Simulation summary

Calculations on tetragonal Zn2Cd2CuNi in P4mm with r2SCAN+rVV10 yield a volume per atom of 15 Å^3/atom.
Calculations on defect chalcopyrite Ga2HgS4 with HSE06 hybrid DFT yield a calculated band-gap energy of 2.7 eV. In experiments on Ga2HgS4 (I-4), the band gap is 2.84 eV (defect chalcopyrite, 298 K).
Calculations on KAg5Te2Se in P42/mnm with r2SCAN+rVV10 yield a shear modulus G of 13.1 GPa and an elastic modulus of 35.2 GPa.
Calculations on hexagonal WSiC2 in P63/mmc with r2SCAN meta-GGA yield an incompressibility of 338 GPa.
Calculations on tetragonal VTaO5 in P4/n with the RPA on formation and cohesion (on r2SCAN's orbitals) yield a formation energy in the random phase approximation of -2.63 eV atom⁻¹.
With r2SCAN meta-GGA, we obtain for AlMo3N5 in Pmn21 a magnetization M of 0.0 μB per atom.
Calculations on tetragonal Al2AgLiTe4 in I-4 (light: 450, lifetime: 1, gap: HSE06, bands: semilocal) with HSE06, with r2SCAN's spin-orbit correction yield a calculated band gap Eg in the photovoltaic cell of 2.59 eV.
Calculations on monoclinic FeCdBiSrO6 in P21 (start: r²SCAN) with G0W0 from r2SCAN yield a G0W0 quasiparticle band gap (r2SCAN starting point) of 1.05 eV, a G0W0/r2SCAN lowest spin-allowed direct bandgap of 1.05 eV, a spin splitting of the conduction band edge (r2SCAN+G0W0) of 0.00 eV and a spin splitting ΔE_VBM (G₀W₀/r²SCAN) of 0.00 eV.
With GGA-PBEsol, we obtain for tetragonal SnInV4Nb2 in P4/mmm a formation energy per atom of 0.0 eV atom⁻¹.
Calculations on AlSi4C4N in P3m1 (compare: mixture) with RPBE yield a GGA-RPBE atomic volume of 10.71 Å^3/atom and an energy of formation E_f at the RPBE level of -0.348 eV atom⁻¹.
Calculations on tetragonal MgC2 in P42/mnm with r2SCAN+rVV10 yield a magnetization M of 0.0 μB per atom.
With r2SCAN meta-GGA, we obtain for tetragonal PdNiGe in P4/nmm a magnetization M of 0.0 μB per atom.
Calculations on monoclinic AuRh5C4 in P21/c with r2SCAN meta-GGA (remark: the magnetic order is undecided) yield a max. atomic moment of 0.23 μ_B, a μ_0M_s of 0.03 T, a magnitude of the spin polarisation of the Fermi-level density of states of 1 % and a ferromagnetic stabilization energy relative to the lowest competing magnetic order of 0.0 meV per magnetic atom.
Calculations on hexagonal Al3BC3 in P63/mmc with derived from HSE06 under pressure (with r2SCAN's cells and pressures) yield a magnitude of the derivative of the HSE06 energy gap with respect to ln V of 0.74 eV.
With r2SCAN+rVV10, we obtain for monoclinic Mo2Cu2S5 in C2/m a density of 5.33 g/cm^3, a formation energy ΔEcp relative to the most competing phases of 295 meV per atom, a cohesion energy of 4.40 eV atom⁻¹ and a density of states at the Fermi energy of 0.41 per eV per atom.
Calculations on MnGaAlTe3Se in P2 with r2SCAN+rVV10 yield a volume per atom of 30 Å^3/atom.
With r2SCAN+rVV10, we obtain for rhombohedral Ru2AuAgSe5 in R3m a volume per atom of 21 Å^3/atom.
With r2SCAN meta-GGA, we obtain for monoclinic BeBa2N2 in C2/m a formation energy per atom of -0.8 eV atom⁻¹.
With r2SCAN+rVV10, we obtain for rhombohedral MgSiF6 in R-3 a magnetization M of 0.0 μB per atom.
Calculations on Zr9CoPd9Pb8Bi in P31m with r2SCAN meta-GGA (remark: the magnetic order is undecided) yield a magnetization M of 0.1 μB per atom.
Calculations on orthorhombic CdTiRbAs2 in Cccm with r2SCAN meta-GGA yield a magnetization M of 0.0 μB per atom.
Calculations on orthorhombic Co2O3 in Pbcn with r2SCAN meta-GGA yield a magnetization M of 0.0 μB per atom.
With DFT-LDA, we obtain for BaSO4 in P6222 (compare: structure) a LDA-calculated energy gap of 5.43 eV.
With GGA-PBEsol, we obtain for trigonal Sn9Ni3Co9Zr8Sc in P31m an incompressibility of 147 GPa.
Calculations on monoclinic SnBi2Te6 in P2/c (spin-restricted) with r2SCAN+rVV10 yield a calculated direct gap Eg^dir of 0.44 eV.
With GGA-PBEsol, we obtain for the (011) surface plane of orthorhombic Mn2MoC in Cmcm (spin-restricted) a work function of 5.0 eV.
With r2SCAN meta-GGA, we obtain for the (001) surface plane of monoclinic RuNdSi2 in P21/m a surface formation energy of 1.5 J/m^2.
With r2SCAN meta-GGA, we obtain for hexagonal CdTi4B6 in P-6m2 a density of 5.32 g/cm^3, a formation energy ΔEcp relative to the most competing phases of 21 meV per atom, a cohesion energy of 6.09 eV atom⁻¹ and a density of states at the Fermi energy of 0.17 per eV per atom.
Calculations on orthorhombic Fe4La2Ge3Si in Amm2 with r2SCAN meta-GGA yield a shear modulus G of 56 GPa and an elastic modulus of 141 GPa.
Calculations on tetragonal Be4P2S in P42/nmc with r2SCAN+rVV10 yield a density of 2.29 g/cm^3, a formation energy ΔEcp relative to the most competing phases of 12 meV per atom and a cohesion energy of 4.25 eV atom⁻¹.
With r2SCAN+rVV10, we obtain for MnP-type RhSb (spin-restricted) a formation energy per atom of -0.5 eV atom⁻¹.
Calculations on ZnNiRhO4 in Imma (double counting: following, bands: pbesol, kelvin: 600) with PBEsol+DMFT at 600 K yield a magnetic-ion contribution to the states at the poorer edge of that gap of 66 %.